Calculated properties

[PET-OMat-S (machine-learned potential)] OSr2Te (P4/nmm): cell volume per atom = 27.8 Å3/atom